First-principles data

NH3-assisted hydrolysis of the Si–Ge bond in the SiGe cluster model SiH(OH)2-GeH3 in aqueous solution, 3 additional explicit water molecules, 1 M etchant, associative mechanism / r²SCAN-D4/SMD//B3LYP-D4 (remark: this method missed its lab check; in ωB97M-V/SMD it lies below a neighboring minimum, so is no barrier from that side) / Gibbs free energy of TS2 (Si–Ge bond cleavage) relative to the separated reactants at 25 °C 31.5 kJ/mol
the aqueous oxidation of the Si-Sb bond of SiH2(OH)-SbH2 (a cluster model of antimony-doped silicon) by H2O2 with NH3, 3 further explicit waters, etchant at 1 mol/L, its parts already together, multistep oxidation / r²SCAN-D4/SMD//B3LYP-D4 (remark: this method missed its lab check; in ωB97M-V/SMD it lies below a neighboring minimum, so is no barrier from that side) / Gibbs free energy of TS2 (Si–Sb bond cleavage) relative to the separated reactants at 25 °C 28.1 kJ/mol
HO2⁻-induced Zr–O scission in Zr(OH)3-OZr(OH)3 (a cluster mimicking ZrO2) in aqueous medium via a pathway that preserves the reagent's O–O bond, with 3 extra explicit water molecules and 1 M etchant, route where the new group first attaches to the metal / LC-ωPBE-D3(BJ)/SMD//B3LYP-D4 (remark: this method missed its lab check; in ωB97M-V/SMD it lies below a neighboring minimum, so is no barrier from that side; includes the metal's uptake of water; the metal may hold too few waters; forms with a further bridge, which can be much lower, were left out) / TS2 free energy referenced to the free reactants (H-transfer step, T = 25 °C) -121.2 kJ/mol
aqueous oxidation of the Si-Si bond of Si(OH)3-SiH2CH3 (a cluster model of carbon-doped silicon) by peracetic acid, microsolvated by 3 additional H2O, c(etchant) = 1 mol/L, oxidation in multiple steps / LC-ωPBE-D3(BJ)/SMD//B3LYP-D4 (remark: this method missed its lab check; in ωB97M-V/SMD it lies below a neighboring minimum, so is no barrier from that side) / TS2 free energy referenced to the free reactants (H-transfer step, T = 25 °C) 60.0 kJ/mol
reaction of the OH⁻ anion with SiH(GeH3)(SiH3)–GeH3 (model compound for SiGe) that cleaves the Si–Ge linkage in water, 3 additional explicit water molecules, 1 M etchant, associative mechanism / ωB97M-V/SMD//B3LYP-D4 (remark: this method missed its lab check; no saddle was found, so a constrained structure stands in for it) / Gibbs free energy of TS2 (Si–Ge bond cleavage) relative to the separated reactants at 25 °C 24.8 kJ/mol
Si–Si scission by NH2O⁻(aq) at Si(OH)-Si in a Si(111) cluster model (corner site, H-terminated Si10 cage), 3 additional explicit water molecules, 1 M etchant, associative mechanism / ωB97M-V/C-PCM//B3LYP-D4 (remark: this method missed its lab check; no saddle was found, so a constrained structure stands in for it) / ΔG‡ of TS2 (Si–Si scission, 25 °C) measured from the separated reactants -2.6 kJ/mol
breaking of the Si-N bond in a cluster model of SiCN, SiF3-N(CH3)SiH3, on reaction with HF in the aqueous phase, 3 additional explicit water molecules, 1 M etchant, associative mechanism / ωB97M-V/SMD//B3LYP-D4 (remark: this method missed its lab check; in ωB97M-V/SMD it lies below a neighboring minimum, so is no barrier from that side) / TS2 free energy referenced to the free reactants (H-transfer step, T = 25 °C) 8.5 kJ/mol
hydrolysis of the Si-O bond of a Si(CH2CH2CF3)(CH3)2-OSiH3 model cluster (silylated oxide or low-k film) under acidic attack by H3O⁺ in aqueous solution, 3 additional explicit water molecules, 1 M etchant, associative mechanism / ωB97M-V/SMD//B3LYP-D4 (remark: this method missed its lab check; in ωB97M-V/SMD it lies below a neighboring minimum, so is no barrier from that side; probably too high, as the hydronium must stay beside the bond) / Gibbs free energy of TS2 (Si–O bond cleavage) relative to the separated reactants at 25 °C 92.7 kJ/mol